compound  system  functional  remark  result
amorphous multicomponent oxide with In, Ga and Zn cations in a mole ratio of 1:2:1  In atom (with a share of the trapped electrons; neighbours O at 2.09, 2.18, 2.24, 2.33 and 2.39 Å; nearest metal Ga at 2.59 Å; 1.96 Å from the defect) at an O vacancy (charge 0; the missing O was bonded to 1 In, 1 Ga and 1 Zn; nearest metals Ga at 1.6 Å, Zn at 1.8 Å, In at 2.0 Å, Zn at 3.4 Å and Ga at 3.5 Å)  HSE06 ΔSCF on r²SCAN geometries  not checked against measurements; a learned potential made the glass  core-level In 3d binding-energy shift (relative to its element's mean in the defect-free film) -0.16 eV
amorphous multicomponent oxide with In, Ga and Zn cations in a mole ratio of 4:1:1  In atom (with a share of the trapped electrons; neighbours O at 2.25, 2.25, 2.30 and 2.39 Å; nearest metal In at 3.01 Å; 3.86 Å from the defect) at interstitial H (charge -1; as a hydroxyl; nearest metals Ga at 2.5 Å, Zn at 2.7 Å, In at 2.7 Å, Zn at 3.1 Å and In at 3.2 Å)  HSE06 ΔSCF on r²SCAN geometries  not checked against measurements; a learned potential made the glass; it may ionize in a larger cell; metals trap two of the electrons, and in HSE06 such forms are almost never as stable as charge +1; without the cell's charged background, about 0.2 eV higher per unit of positive charge  core-level In 3d binding-energy shift (relative to its element's mean in the defect-free film) -0.44 eV
amorphous InGaZnO4 of low density (5.53 g/cm³)  In atom (neighbours O at 2.08, 2.13 and 2.26 Å; H at 1.69 Å; nearest metal Ga at 3.37 Å; 1.69 Å from the defect) at an O vacancy holding one H (charge -1; as H on metal; the missing O was bonded to 2 In and 1 Zn; nearest metals Zn at 1.7 Å, In at 1.7 Å, In at 2.3 Å, Zn at 3.2 Å and In at 3.3 Å)  HSE06 ΔSCF on r²SCAN geometries  not checked against measurements; a learned potential made the glass; metals trap two of the electrons, and in HSE06 such forms are almost never as stable as charge +1; without the cell's charged background, about 0.2 eV higher per unit of positive charge  core-level In 3d binding-energy shift (relative to its element's mean in the defect-free film) -0.08 eV
amorphous multicomponent oxide with In, Ga and Zn cations in a mole ratio of 2:1:3  random atom, undefected  LAK ΔSCF on r²SCAN geometries  not checked against measurements; a learned potential made the glass  core-level In 3d binding-energy shift (relative to its element's mean in the defect-free film, highest of 4 sites) 0.31 eV; scatter (1σ) of the core-level In 3d binding-energy shift (over 4 sites) 0.25 eV; core-level O 1s binding-energy shift (relative to its element's mean in the defect-free film, mean over 16 sites) 0.04 eV; core-level O 1s binding-energy shift (relative to its element's mean in the defect-free film, lowest of 16 sites) -1.17 eV; core-level O 1s binding-energy shift (relative to its element's mean in the defect-free film, highest of 16 sites) 0.76 eV; scatter (1σ) of the core-level O 1s binding-energy shift (over 16 sites) 0.47 eV
amorphous multicomponent oxide with In, Ga and Zn cations in a mole ratio of 2:3:1  In atom (with a share of the trapped electrons; neighbours O at 2.19, 2.21, 2.22 and 2.33 Å; nearest metal In at 3.25 Å; 2.2 Å from the defect) at an O vacancy (charge 0; the missing O was bonded to 2 In and 1 Ga; nearest metals In at 2.2 Å, In at 2.3 Å, Ga at 2.9 Å, In at 3.0 Å and Zn at 3.4 Å)  r²SCAN ΔSCF  not checked against measurements; a learned potential made the glass; it may ionize in a larger cell  core-level In 3d binding-energy shift (relative to its element's mean in the defect-free film) -1.17 eV
amorphous multicomponent oxide with In, Ga and Zn cations in a mole ratio of 3:1:1  metal atom (of those within 4 Å) whose 1s level changes most at interstitial H (charge +1)  HSE06 ΔSCF on r²SCAN geometries  not checked against measurements; a learned potential made the glass; without the cell's charged background, about 0.2 eV higher per unit of positive charge; some sites include a lasting rearrangement of the glass  core-level In 3d binding-energy shift (relative to its element's mean in the defect-free film, mean over 11 sites where that is In) 0.27 eV; core-level In 3d binding-energy shift (relative to its element's mean in the defect-free film, lowest of 11 sites where that is In) 0.03 eV; core-level In 3d binding-energy shift (relative to its element's mean in the defect-free film, highest of 11 sites where that is In) 0.57 eV; core-level In 3d binding-energy shift (relative to its element's mean in the defect-free film, mean over the 4 sites where it's bonded to 5 O) 0.40 eV; core-level In 3d binding-energy shift (relative to its element's mean in the defect-free film, mean over the 6 sites where it's bonded to 6 O) 0.16 eV
amorphous multicomponent oxide with In, Ga and Zn cations in a mole ratio of 2:1:1  In atom (with a share of the trapped electrons; neighbours O at 2.11, 2.20, 2.23, 2.37 and 2.41 Å; nearest metal Ga at 2.87 Å; 1.83 Å from the defect) at an O vacancy (charge 0; the missing O was bonded to 1 In, 1 Ga and 1 Zn; nearest metals Ga at 1.4 Å, In at 1.8 Å, Zn at 2.0 Å, In at 3.6 Å and In at 3.8 Å)  LAK ΔSCF on r²SCAN geometries  not checked against measurements; a learned potential made the glass  core-level In 3d binding-energy shift (relative to its element's mean in the defect-free film) -0.47 eV
non-crystalline In-Zn oxide of metal composition In:Zn = 2:1  metal with a share of the trapped electrons at interstitial H (charge -1; with two electrons trapped on metals)  HSE06 ΔSCF on r²SCAN geometries  not checked against measurements; a learned potential made the glass; without the cell's charged background, about 0.2 eV higher per unit of positive charge; most sites may ionize in a larger cell; some sites aren't minima in HSE06; most sites include a lasting rearrangement of the glass; most sites are probably less stable than at charge +1  core-level In 3d binding-energy shift (relative to its element's mean in the defect-free film, mean over 13 sites where that is In) -0.41 eV; core-level In 3d binding-energy shift (relative to its element's mean in the defect-free film, lowest of 13 sites where that is In) -0.86 eV; core-level In 3d binding-energy shift (relative to its element's mean in the defect-free film, highest of 13 sites where that is In) -0.04 eV; core-level In 3d binding-energy shift (relative to its element's mean in the defect-free film, mean over the 3 sites where it's bonded to 3 O) -0.10 eV; core-level In 3d binding-energy shift (relative to its element's mean in the defect-free film, mean over the 6 sites where it's bonded to 4 O) -0.47 eV; core-level In 3d binding-energy shift (relative to its element's mean in the defect-free film, mean over the 4 sites where it's bonded to 5 O) -0.54 eV
amorphous multicomponent oxide with In, Ga and Zn cations in a mole ratio of 1:3:2  In atom (with a share of the trapped electrons; neighbours O at 2.08, 2.16, 2.24 and 2.35 Å; nearest metal Ga at 2.70 Å; 2.13 Å from the defect) at an O vacancy holding one H (charge -1; as H on metal; the missing O was bonded to 3 Ga; nearest metals Ga at 1.4 Å, In at 2.1 Å, Zn at 2.4 Å, Ga at 3.3 Å and Ga at 3.4 Å)  HSE06 ΔSCF on r²SCAN geometries  not checked against measurements; a learned potential made the glass; metals trap two of the electrons, and in HSE06 such forms are almost never as stable as charge +1; without the cell's charged background, about 0.2 eV higher per unit of positive charge  core-level In 3d binding-energy shift (relative to its element's mean in the defect-free film) -0.26 eV
amorphous multicomponent oxide with In, Ga and Zn cations in a mole ratio of 2:1:2  In atom (with a share of the trapped electrons; neighbours O at 2.10, 2.14 and 2.14 Å; nearest metal Zn at 2.54 Å; 4.03 Å from the defect) at interstitial H (charge -1; as a hydroxyl; nearest metals Zn at 2.4 Å, In at 2.5 Å, Zn at 2.7 Å, Zn at 2.7 Å and In at 2.9 Å)  r²SCAN ΔSCF  not checked against measurements; a learned potential made the glass; metals trap two of the electrons, and in HSE06 such forms are almost never as stable as charge +1; includes a lasting rearrangement of the glass; without the cell's charged background, about 0.2 eV higher per unit of positive charge  core-level In 3d binding-energy shift (relative to its element's mean in the defect-free film) -0.52 eV
non-crystalline In-Ga oxide of metal composition In:Ga = 1:1  nearest metal to an H on metal at an O vacancy holding one H (charge +1)  LAK ΔSCF on r²SCAN geometries  not checked against measurements; a learned potential made the glass; without the cell's charged background, about 0.2 eV higher per unit of positive charge; some sites include a lasting rearrangement of the glass  core-level In 3d binding-energy shift (relative to its element's mean in the defect-free film, lowest of 4 sites where that is In) -0.15 eV; core-level In 3d binding-energy shift (relative to its element's mean in the defect-free film, highest of 4 sites where that is In) 0.33 eV
amorphous multicomponent oxide with In, Ga and Zn cations in a mole ratio of 5:1:3  In atom (with a share of the trapped electrons; neighbours O at 2.10, 2.17, 2.18, 2.41 and 2.41 Å; nearest metal In at 3.04 Å; 2.58 Å from the defect) at an O vacancy holding one H (charge -1; as H on metal; the missing O was bonded to 3 In and 1 Zn; nearest metals In at 1.7 Å, Zn at 2.1 Å, In at 2.5 Å, In at 2.6 Å and In at 3.4 Å)  HSE06 ΔSCF on r²SCAN geometries  not checked against measurements; a learned potential made the glass; it may ionize in a larger cell; metals trap two of the electrons, and in HSE06 such forms are almost never as stable as charge +1; without the cell's charged background, about 0.2 eV higher per unit of positive charge  core-level In 3d binding-energy shift (relative to its element's mean in the defect-free film) -0.72 eV
amorphous multicomponent oxide with In, Ga and Zn cations in a mole ratio of 5:1:6  In atom (with a share of the trapped electrons; neighbours O at 2.15, 2.21, 2.24 and 2.26 Å; nearest metal Zn at 2.72 Å; 4.64 Å from the defect) at an O vacancy holding one H (charge -1; as H on metal; the missing O was bonded to 1 In, 1 Ga and 2 Zn; nearest metals Zn at 1.9 Å, Ga at 1.9 Å, In at 2.2 Å, Zn at 2.3 Å and Zn at 3.4 Å)  HSE06 ΔSCF on r²SCAN geometries  not checked against measurements; a learned potential made the glass; it may ionize in a larger cell; metals trap two of the electrons, and in HSE06 such forms are almost never as stable as charge +1; without the cell's charged background, about 0.2 eV higher per unit of positive charge  core-level In 3d binding-energy shift (relative to its element's mean in the defect-free film) -0.75 eV
amorphous multicomponent oxide with In, Ga and Zn cations in a mole ratio of 1:1:4  In atom (neighbours O at 2.07, 2.10, 2.15, 2.21 and 2.21 Å; nearest metal Zn at 3.04 Å), quenched structure 2, no defects  HSE06 ΔSCF on r²SCAN geometries  not checked against measurements; a learned potential made the glass  core-level In 3d binding-energy shift (relative to its element's mean in the defect-free film) 0.12 eV
amorphous In-Ga-Zn oxide (In:Ga:Zn = 4:2:3)  In atom (neighbours O at 2.18, 2.18, 2.19, 2.19 and 2.20 Å; H at 1.89 Å; nearest metal Ga at 2.97 Å; 1.89 Å from the defect) at an O vacancy holding two H (charge 0; as two H on metals; the missing O was bonded to 3 In; nearest metals In at 1.9 Å, In at 2.2 Å, In at 2.3 Å, Zn at 2.9 Å and Zn at 3.2 Å)  LAK ΔSCF on r²SCAN geometries  not checked against measurements; a learned potential made the glass  core-level In 3d binding-energy shift (relative to its element's mean in the defect-free film) -0.12 eV
non-crystalline In-Zn oxide of metal composition In:Zn = 5:1  In atom (neighbours O at 2.01, 2.04, 2.09 and 2.10 Å; nearest metal In at 3.16 Å; 2.5 Å from the defect) at interstitial H (charge +1; as a hydroxyl; nearest metals In at 2.5 Å, In at 2.7 Å, In at 2.8 Å, In at 2.8 Å and In at 2.9 Å)  LAK ΔSCF on r²SCAN geometries  not checked against measurements; a learned potential made the glass; without the cell's charged background, about 0.2 eV higher per unit of positive charge  core-level In 3d binding-energy shift (relative to its element's mean in the defect-free film) 0.19 eV
non-crystalline In-Ga oxide of metal composition In:Ga = 2:1  In atom (neighbours O at 2.05, 2.09, 2.12, 2.20 and 2.22 Å; nearest metal Ga at 3.10 Å), quenched structure 2, no defects  r²SCAN ΔSCF  not checked against measurements; a learned potential made the glass  core-level In 3d binding-energy shift (relative to its element's mean in the defect-free film) -0.02 eV
a-Al₂O₃ on a-In₃GaZn₂O₈  In atom (bonded to 5 O at 2.10 to 2.20 Å; 0.6 Å into the amorphous Al2O3 from the interface) in a stack  PBEsol ΔSCF on HSE06 geometries  atoms' shifts narrowly missed their lab check; one small model of the interface; includes this model's interface dipole  core-level In 3d binding-energy shift (relative to the mean line inside the amorphous In3GaZn2O8) 0.39 eV; initial-state part of the In 3d shift (relative to the mean line inside the amorphous In3GaZn2O8) 0.13 eV; final-state (screening) part of the In 3d shift (relative to the mean line inside the amorphous In3GaZn2O8) 0.26 eV
a-Al₂O₃ on bixbyite-type In₂O₃(001)  In atom (bonded to 5 O at 2.08 to 2.25 Å; 2.5 Å from the defect's centre; 0.7 Å into the bixbyite In2O3 from the interface) at an O vacancy with added 2 F (charge 0; 0.8 Å into the amorphous Al2O3 from the interface) in a stack  HSE06 ΔSCF  atoms' shifts narrowly missed their lab check; one small model of the interface; includes a wider rearrangement of the stack  core-level In 3d binding-energy shift (relative to the same atom without the defect) 0.39 eV
non-crystalline In-Ga oxide of metal composition In:Ga = 3:1  metal atom (of those within 4 Å) whose 1s level changes most at interstitial H (charge +1)  r²SCAN ΔSCF  not checked against measurements; a learned potential made the glass; without the cell's charged background, about 0.2 eV higher per unit of positive charge; some sites include a lasting rearrangement of the glass  core-level In 3d binding-energy shift (relative to its element's mean in the defect-free film, mean over 12 sites where that is In) 0.15 eV; core-level In 3d binding-energy shift (relative to its element's mean in the defect-free film, lowest of 12 sites where that is In) -0.44 eV; core-level In 3d binding-energy shift (relative to its element's mean in the defect-free film, highest of 12 sites where that is In) 0.68 eV; core-level In 3d binding-energy shift (relative to its element's mean in the defect-free film, mean over the 4 sites where it's bonded to 5 O) 0.27 eV; core-level In 3d binding-energy shift (relative to its element's mean in the defect-free film, mean over the 7 sites where it's bonded to 6 O) 0.11 eV
amorphous multicomponent oxide with In, Ga and Zn cations in a mole ratio of 1:4:1  In atom (neighbours O at 2.01, 2.11, 2.11, 2.14 and 2.24 Å; nearest metal Zn at 3.17 Å; 2.41 Å from the defect) at interstitial H (charge +1; as a hydroxyl; nearest metals In at 2.4 Å, Ga at 2.5 Å, Ga at 2.6 Å, Ga at 2.8 Å and Ga at 3.0 Å)  HSE06 ΔSCF on r²SCAN geometries  not checked against measurements; a learned potential made the glass; without the cell's charged background, about 0.2 eV higher per unit of positive charge  core-level In 3d binding-energy shift (relative to its element's mean in the defect-free film) 0.30 eV
amorphous multicomponent oxide with In, Ga and Zn cations in a mole ratio of 1:1:2  In atom (with a share of the trapped electrons; neighbours O at 2.16, 2.23, 2.34 and 2.62 Å; nearest metal Zn at 2.73 Å; 3.13 Å from the defect) at interstitial H (charge -1; as a hydroxyl; nearest metals Zn at 2.4 Å, Ga at 2.6 Å, Ga at 2.7 Å, Zn at 3.0 Å and Ga at 3.0 Å)  r²SCAN ΔSCF  not checked against measurements; a learned potential made the glass; metals trap two of the electrons, and in HSE06 such forms are almost never as stable as charge +1; without the cell's charged background, about 0.2 eV higher per unit of positive charge  core-level In 3d binding-energy shift (relative to its element's mean in the defect-free film) -0.18 eV
a-Al₂O₃ on a-InGaZnO₄  In atom (bonded to 5 O at 2.10 to 2.21 Å; 6.6 Å into the amorphous InGaZnO4 from the interface) in a stack  PBEsol ΔSCF on HSE06 geometries  atoms' shifts narrowly missed their lab check; one small model of the interface  core-level In 3d binding-energy shift (relative to the mean line inside the amorphous InGaZnO4) -0.16 eV; initial-state part of the In 3d shift (relative to the mean line inside the amorphous InGaZnO4) -0.17 eV; final-state (screening) part of the In 3d shift (relative to the mean line inside the amorphous InGaZnO4) 0.01 eV
non-crystalline In-Ga oxide of metal composition In:Ga = 1:5  In atom (neighbours O at 2.13, 2.13, 2.18, 2.20, 2.21 and 2.64 Å; nearest metal Ga at 3.04 Å), quenched structure 2, no defects  r²SCAN ΔSCF  not checked against measurements; a learned potential made the glass  core-level In 3d binding-energy shift (relative to its element's mean in the defect-free film) 0.38 eV